r2SCAN+rVV10 predicts that the reaction Sn-O + HBr → Sn-Br + H-O of one molecule with one Sn-O bond in amorphous SnO2 (at one 2.23 Å bond picked for a low transition state, with the attacked Sn bonded to 6 O, and the leaving O to 3 Sn at angles of 99° and 147° to the bond, in the product) (remark: a learned potential made the glass; other bonds change too; the molecule splits at another bond first) has a net Bader charge of the tin atom under attack of 2.46 e, a leaving O Bader charge of -1.31 e, a Bader effective charge of the Br atom originating from the molecule of -0.48 e and a net Bader charge on the transferring H of 0.65 e.